Computed values

We ran HISS on Ni₂InAuSn₂ [P-4m2] (cell parameters taken from Cu₂InAuSn₂) and found that its calculated band gap is 0.00 eV.

In the lab, CuInTe2 (I-42d) shows a band gap of 0.95 eV (chalcopyrite, 298 K). When CuInTe2 [I-42d] is calculated with HISS, the calculated band gap is 1.49 eV.

When Mg₃Zr₄Al [P4/mmm] is calculated with HSE06, the calculated band gap is 0.00 eV.

When In₂C₃N₆ [C2/m] (+3% strain applied along the [100] axis) is calculated with AM05, the calculated band gap is 0.94 eV.

We ran r²SCAN on Co₂Sn₃Pb [Fmm2] and found that its calculated band gap is 0.00 eV.

We ran r²SCAN on CaZrF₆ (calcium hexafluorozirconate) [C2/m] (cell parameters taken from CaTiF₆) and found that its calculated band gap is 7.82 eV.

When Rb2AuBi [Cmcm] (on the lattice of Rb2AgBi) is calculated with DD-PBE0, the calculated band gap is 1.33 eV.

When AlTaO₄ (aluminum tantalate) [C2/c] is calculated with HSE06, the calculated band gap is 4.96 eV.